wurtzite BeO [P63mc], Gd on Be's site | DD-RSH-CAM (remark: the carriers may be the host's own; this method missed its lab check) | upper limit of the stable charge-state range: 1 e
solid Cr(C4H7)(C5H5)(CO)2 (C4H7 has SMILES C=C([CH2-])C), molecular crystal, space group P21/c, 4 formula units per primitive cell | rev-vdW-DF2 | average Cr-C bond distance: 2.120 Å | minimum intermolecular O–H distance: 2.34 Å | minimum intermolecular C–H distance: 2.72 Å | shortest intermolecular carbon–carbon contact distance: 3.34 Å
amorphous In-Ga-Zn-O (In:Ga:Zn = 1:4:1), Ga atom (bonded to 5 O at 1.86 to 2.00 Å), defect-free, melt-quenched sample 8 | r2SCAN with semicore states (remark: such values missed their lab check; a learned potential made the glass) | C_Q(⁷¹Ga): -8.0 MHz
wet-etch step in which H3PO4 in water breaks the W-O bond of the WO3 cluster model WO2(OH)-OWO2OH, with 2 extra explicit water molecules and 1 M etchant, route where the new group first attaches to the metal | ωB97M-V/C-PCM//B3LYP-D4 (remark: this method missed its lab check; the change with temperature is unreliable; the metal has fewer neighbors than in many solids, so may react far more easily than its film; the metal may hold too few waters; ωB97M-V's barriers on metals are below measured ones; forms with a further bridge, which can be much lower, were left out) | log10 of the Eyring rate constant per bond (s⁻¹) at 80 °C and 1 M etchant: 3.2 | log10 of the Eyring rate constant per bond (s⁻¹) at 160 °C and 1 M etchant: 4.9
BSG dielectric containing four boron atoms per 15 silicon atoms (represented by Si30B8O72), one H2O molecule, at one cell's bottleneck, in a ring of 6 Si, 4 B and 10 O atoms, centred 1.55 Å from the nearest atom of the undisturbed glass, closest contact H to O 1.86 Å, at the transition state | r2SCAN+rVV10 (remark: the glass is a bond-switching model; a lower path may be missing) | 7th largest harmonic wavenumber of the guest species with the host immobilized: 250 1/cm | 8th largest harmonic wavenumber of the guest species with the host immobilized: 130 1/cm
amorphous AlOF, ligand transfer F* + Ga(CH3)3 → CH3* + GaF(CH3)2, which hands CH3 to a top Al atom (originally bonded to 4 F and 2 O), 1.39 nm² cell | transition-state theory on rev-vdW-DF2//r2SCAN+rVV10 (remark: r2SCAN+rVV10 missed its lab check on barriers; a higher saddle may lie on the way; a lower path may exist; one site of one small amorphous model; the barrier may be largely the molecule's release from another site; the products lie above the transition state; the starting site has a lower form) | log10 k (k in s⁻¹) at 150 °C, starting from the adsorbed state: 2.8 | log10 k (k in s⁻¹) at 250 °C, starting from the adsorbed state: 4.6 | log10 k (k in s⁻¹) at 350 °C, starting from the adsorbed state: 5.7
α-quartz silicon dioxide, complex formed by a substitutional C impurity at the Si site and a vacancy on the O sublattice, total spin moment of 1 μB in the +1 charge state and 0 μB in the 0 charge state, with a metastable structure in the +1 charge state | HISS (remark: one charge is never the lowest (negative U); other motions may carry the capture; one vibration describes it poorly; such barriers missed their lab check, and real ones can be far lower) | E_b (Marcus), electron capture, q = +1: 0.18 eV
wurtzite AlN [P63mc], Mn on Al's site, charge +2, spin 1, about C3v symmetry, nucleus: N with 4 Al at 1.87 to 1.90 Å, 3.66 Å from the atom with the most spin, mean of 6 alike | r2SCAN on HSE06 geometries | e²Qq/h (¹⁴N): 0.08 MHz | net unpaired spin inside the atomic Voronoi polyhedron: 0.003 electrons